Computed values

At the MACE-MPA-0 (machine-learned potential) level, Al3Co3WTa (No. 25) shows an E_form of -0.16 eV atom⁻¹.
At the MACE-MPA-0 (machine-learned potential) level, Hf4ZrVN4 (Cm) shows a volume of 13.5 A^3/atom.
According to vdW-DF, AgSr2O2I (No. 166) has an arithmetic mean of the Voigt and Reuss shear moduli of 18.07 GPa, a Young's modulus E in the Hill approximation of 47.67 GPa, an elastic stiffness coefficient c11 of 73.58 GPa, an elastic stiffness coefficient c12 of 32.98 GPa and an elastic stiffness coefficient c13 of 25.67 GPa.
According to MACE-MPA-0 (machine-learned potential), PdAu2Co (No. 123) has an E_form of 0.10 eV atom⁻¹.
At the SevenNet-l3i5 (machine-learned potential) level, CdNa2Br4 (No. 65) shows a lowest ω_opt(Γ) (< 0 if imaginary) of 46.00 cm⁻¹.
At the PBEsol level, ZnMgPb2Se4 (No. 6) shows a hole effective mass (harmonic mean over directions) of 0.589 m₀.
At the SevenNet-0 (machine-learned potential) level, NiIrSn8 (C222) shows a volume of 23.6 A^3/atom.
According to PBEsol, Ni4Ir5 (No. 139) has a near-Fermi-level density of states (DOS, window half-width ≈ 0.2 eV) of 1.635 states/eV per atom, a DOS spin polarization near EF of -0.21 % and a largest local magnetic moment (spin contribution) of 0.182 Bohr magnetons.
At the PBEsol level, Y2ZnSnO6 (C2/m) shows a median energy of optical transitions of 8.040 eV.
At the PET-MAD-S 1.6 (machine-learned potential) level, Ga5AlN3As3 (P3m1) (+2.4% biaxial strain in the (0001) plane) shows a volume of 17.1 A^3/atom.
At the r²SCAN level, Ga2Ti2O7 (C2/m) shows an E_form of -2.68 eV atom⁻¹.
According to HSE06+D3, BiNSe2F6 (No. 65) (remark: doubtful: two programs disagree under rev-vdW-DF2) has a calculated energy gap of 1.82 eV.
According to HSE06, Zn5Mg3S6Se2 (No. 156) (lattice parameters set to Cd3Zn5S6Se2 values) has a calculated minimum direct band gap of 2.645 eV.
At the HSE06 level, In3Ni4Y2 (No. 164) shows a near-Fermi-level density of states (DOS, window half-width ≈ 0.2 eV) of 0.368 states/eV per atom.
According to Stillinger-Weber (force field), ZnHg2Cd2Se5 (No. 119) (-1% strain applied along the [001] axis) has a volume of 26.7 A^3/atom.
According to rev-vdW-DF2, CrW2Te4Se2 (No. 156) (non-spin-polarized) has a near-Fermi-level density of states (DOS, window half-width ≈ 0.4 eV) of 0.426 states/eV per atom.
According to PBEsol+U, SrOs2O6 (P63/mcm) (remark: doubtful: the gap is so narrow that the bands may be crossed or inverted) has a calculated energy gap of 0.05 eV.
At the SevenNet-l3i5 (machine-learned potential) level, Cu2YbBaSe2F2 (No. 99) (remark: without LO-TO splitting) shows an ω_max(Γ) of 275 cm⁻¹.
At the HSE06+D3 level, TiHfS3Se (No. 8) (shear strain of +5.4% between the [001] and [010] directions) shows a calculated energy gap of 0.77 eV.
According to HSE06+D3, Bi4Se3Te3 (No. 160) (+1.6% strain applied along the [11-20] axis) has a volume of 31.8 A^3/atom.
According to r²SCAN, In4GaAsSb4 (No. 160) (+1% strain applied along the [0001] axis) has a mean transverse normal strain of -0.232 %.
According to HSEsol+SOC, MgCa3O (No. 221) has a volume of 23.9 A^3/atom.
At the HSE06 level, PdCs2F6 (No. 225) shows a calculated minimum direct band gap of 4.759 eV, an arithmetic mean of the Voigt and Reuss shear moduli of 6.46 GPa, a Young's modulus E in the Hill approximation of 16.99 GPa, an elastic stiffness coefficient c11 of 24.24 GPa, an elastic stiffness coefficient c12 of 10.78 GPa and an elastic stiffness coefficient c44 of 6.29 GPa.
According to PET-OMat-S+D3(BJ) (machine-learned potential), Sr2NaKCl6 (No. 146) (+2.25% strain applied along the [11-20] axis) has an E_strain of 0.976 meV per atom and a uniaxial normal stress (compression negative) of 0.473 GPa.